{"compound": "AlScZr2", "space_group": "No. 99", "method": "MACE-MPA-0 (machine-learned potential)", "lowest zone-center optical phonon frequency (negative if imaginary) [cm-1]": 91.28}
{"compound": "Ag3SbTe3", "space_group": "No. 161", "method": "r²SCAN", "directional harmonic mean hole mass ⟨1/mh*⟩⁻¹ [m_e]": 0.524}
{"compound": "CsAg2RhF6", "space_group": "R-3", "system": "+1.6% uniaxial strain along [11-20], other dimensions held", "method": "PET-OMat-S (machine-learned potential)", "strain energy [meV/atom]": 0.845, "uniaxial stress (tension positive) [GPa]": 0.907}
{"compound": "GaAl3N3As", "space_group": "Pm", "system": "+0.8% uniaxial strain along [100]", "method": "PET-OMat-S (machine-learned potential)", "volume [A^3/atom]": 13.5}
{"compound": "Ba2ScLiO4", "space_group": "P4/mmm", "method": "LDA", "remark": "without LO-TO splitting", "highest-frequency Γ mode without LO–TO splitting [cm-1]": 838}
{"compound": "AgCuAl6", "space_group": "No. 123", "method": "PET-MAD-S 1.6 (machine-learned potential)", "remark": "without LO-TO splitting", "highest-frequency Γ mode without LO–TO splitting [cm-1]": 340}
{"compound": "ordered PbHf0.5Ti0.5Se3", "space_group": "No. 2", "method": "r²SCAN", "density ρ [g/cm³]": 6.737, "mean NN distance [Å]": 2.662, "length of lattice vector a [Å]": 6.351, "cell length b [Å]": 6.926, "c-axis length [Å]": 7.139, "average distance between Hf and its 6 nearest neighbours [Å]": 2.658}
{"compound": "MgIr2Al3", "space_group": "P4/mmm", "method": "r²SCAN", "c-axis resistivity–mean free path product [10⁻¹⁶ Ω m²]": 11.28}
{"compound": "Ti2Al", "space_group": "No. 139", "method": "HSE06", "theoretical bandgap [eV]": 0.00}
{"compound": "ordered Cs0.5Na0.5MgAs0.75P0.25", "space_group": "No. 107", "system": "at 4 GPa", "method": "vdW-DF-C09", "theoretical Eg (direct) [eV]": 1.116}
{"compound": "ordered Al0.5Ga0.5TaO4", "space_group": "No. 8", "method": "r²SCAN", "remark": "doubtful", "electron effective mass m* [m_e]": 1.37}
{"compound": "TaTi2N3", "space_group": "No. 157", "method": "r²SCAN", "density of states within about 0.4 eV of the Fermi energy [states/eV per atom]": 0.654}
{"compound": "CoAg5", "space_group": "No. 123", "method": "GGA-PBEsol", "magnetization M [μB/atom]": 0.29}
{"compound": "ordered MgSe0.5Te0.5", "space_group": "No. 160", "system": "biaxially strained by -1.2% in the (0001) plane", "method": "GGA-PBEsol", "strain energy [meV/atom]": 1.932, "mean in-plane normal stress in the tension-positive convention [GPa]": -0.870}
{"compound": "Ti4CN3", "space_group": "No. 47", "method": "LDA", "ΔHf [eV per atom]": -1.86}
{"compound": "AgNi2InSb", "space_group": "P3m1", "system": "on the lattice of CoNi2InSb", "method": "r²SCAN", "density of states within about 0.2 eV of the Fermi energy [states/eV per atom]": 0.314, "intraband plasma frequency ωp (isotropic average) [eV]": 5.403, "ωp (basal plane) [eV]": 6.079, "free-carrier plasma energy in the c direction [eV]": 3.697, "ρ × λ (directional average) [10⁻¹⁶ Ω m²]": 12.92, "basal-plane resistivity scaling figure of merit (ρ0λ) [10⁻¹⁶ Ω m²]": 10.64}
{"compound": "In2SnTe", "space_group": "No. 122", "method": "LDA", "remark": "doubtful: it includes the strain energy of another functional's geometry", "ΔHf [eV per atom]": -0.09}
{"compound": "Ti6InGa", "space_group": "P-6m2", "system": "on the lattice of Ti6InBi", "method": "r²SCAN", "lowest zone-center optical phonon frequency (negative if imaginary) [cm-1]": 108.2}
{"compound": "SrCaBi2O6", "space_group": "R3", "system": "-1.5% biaxial strain in the (10-10) plane", "method": "HSE06", "theoretical Eg (direct) [eV]": 3.696, "strain energy [meV/atom]": 2.921, "mean in-plane normal stress in the tension-positive convention [GPa]": -2.084}
{"compound": "Ba2NbSnO6", "space_group": "No. 225", "method": "r²SCAN", "ΔHf [eV per atom]": -2.76}
{"compound": "Li2PbSe3", "space_group": "No. 44", "method": "LDA", "electron effective mass m* [m_e]": 0.25}
{"compound": "ordered In0.8Al0.2N", "space_group": "No. 160", "system": "-3% uniaxial deformation along [1-100]", "method": "GGA-PBEsol", "remark": "without LO-TO splitting", "highest-frequency Γ mode without LO–TO splitting [cm-1]": 742}
{"compound": "Ru2Cu3", "space_group": "No. 139", "method": "r²SCAN", "density of states within about 0.2 eV of the Fermi energy [states/eV per atom]": 1.017}
{"compound": "K2GeSeTe", "space_group": "No. 11", "method": "HSE06", "volume [A^3/atom]": 36.8}
{"compound": "Al5Ge", "space_group": "No. 65", "method": "AM05", "density of states within about 0.2 eV of the Fermi energy [states/eV per atom]": 0.406}
{"compound": "AuBiS2", "space_group": "No. 166", "system": "+1.5% biaxial strain in (0001), no Poisson relaxation", "method": "N12", "theoretical bandgap [eV]": 0.72}
{"compound": "Mn5As", "space_group": "No. 65", "method": "GGA-PBEsol", "remark": "doubtful", "volume [A^3/atom]": 11.2}
{"compound": "KRhSe2", "space_group": "No. 166", "method": "revTPSS", "ΔHf [eV per atom]": -0.71}
{"compound": "Cs2TlInTe2", "space_group": "No. 6", "system": "2/2 superlattice", "method": "HSE06", "theoretical bandgap [eV]": 1.66}
{"compound": "ordered Cs0.4Na0.6H", "space_group": "No. 12", "method": "HSE06", "volume [A^3/atom]": 20.8}
{"compound": "Co2GaBiO6", "space_group": "R3", "method": "LDA", "remark": "not the ground state; doubtful: it includes the strain energy of another functional's geometry", "ΔHf [eV per atom]": -1.53}
{"compound": "BaSr3Bi2O", "space_group": "No. 71", "method": "r²SCAN", "volume [A^3/atom]": 33.5}